We ran r2SCAN meta-GGA on Sn at the Mo(110)/N-terminated wurtzite AlN(000-1) coincidence interface (one solute per 0.84 nm² of interface, lattice-matched at 6:5 surface cells with a 19.5° twist, mismatch strain of 1.4% and -0.6% taken up by AlN) (remark: not checked against measurements; an idealized interface, with no sites tried inside the AlN) and found that its solute segregation energy to the lowest-energy site from a substitutional site in bulk Mo (negative if bound) is -0.24 eV.
When Se segregated at the Σ9 (114)[1-10] symmetric tilt grain boundary in bcc Mo (Mo substitutional site, 2.1 Å off the boundary plane, 1 solute/0.84 nm²) is calculated with r2SCAN meta-GGA (remark: this method missed its lab check), the segregation energy relative to a substitutional site in bulk Mo (negative = favorable segregation) is -1.15 eV.
We ran r2SCAN meta-GGA on germanium at the coincidence-lattice interface of molybdenum (110) with the nitrogen-terminated (111) face of TiN (substitutional solute on the Mo sublattice at 2.9 Å from the interfacial plane, 0.98 nm² per solute, 14:13 supercell matching, rotation 0.8°, in-plane strain in TiN of 0.2% and -2.7%) (remark: not checked against measurements; an idealized interface, with no sites tried inside the TiN) and found that its segregation energy relative to a substitutional site in bulk Mo (negative = favorable segregation) is -0.13 eV.
When Zn at the coincidence interface of Mo(110) with two sheets of graphene (one solute atom per 1.12 nm², matched at 16:22 surface cells, rotated by 6.2°, graphene strained by -0.1% and -2.6%) is calculated with rev-vdW-DF2 (remark: not checked against measurements; an idealized interface, with no sites tried inside the graphene), the solute segregation energy to the lowest-energy site from a substitutional site in bulk Mo (negative if bound) is -0.97 eV.
We ran r2SCAN meta-GGA on magnesium at the coincidence-lattice interface between Mo(110) and bcc Ta(110) (Γ = 1/0.63 atoms/nm², 9:8 interface supercell, twisted by 19.5°, Ta lattice strained 1.1% and 1.1%) (remark: not checked against measurements; an idealized interface, with no sites tried inside the Ta; an atom of the conductor has entered the other material) and found that its solute segregation energy to the lowest-energy site from a substitutional site in bulk Mo (negative if bound) is 0.14 eV.
We ran r2SCAN meta-GGA on Ti at the coincidence interface of Mo(110) with Ti(0001) (substitution at the most compressed Mo site, one solute atom every 1.05 nm², surface cells coinciding 15:14, rotation angle 0.4°, Ti strained 1.4%/-0.6%) (remark: not checked against measurements; an idealized interface, with no sites tried inside the Ti; the partner has distorted; a lower, rearranged form isn't counted) and found that its segregation energy relative to a substitutional site in bulk Mo (negative = favorable segregation) is 0.21 eV.
When cobalt segregated at the Mo(110)∥Ru(0001) coincidence interface (Γ = 1/1.05 atoms/nm², 15:16 interface supercell, twisted by 24.7°, Ru lattice strained 3% and 0.9%) is calculated with DFT (PBEsol) (remark: not checked against measurements; an idealized interface, with no sites tried inside the Ru), the solute segregation energy to the lowest-energy site from a substitutional site in bulk Mo (negative if bound) is -0.59 eV.
We ran r2SCAN meta-GGA on Ni at the Mo(110)/TaN(0001) coincidence interface with N-terminated WC-type TaN (solute replacing the most open Mo atom, one per 1.05 nm², 15:14 surface-cell coincidence, 0.4° rotation, strain on TaN 1.4% and -0.7%) (remark: not checked against measurements; an idealized interface, with no sites tried inside the TaN) and found that its segregation energy relative to a substitutional site in bulk Mo (negative = favorable segregation) is -0.29 eV.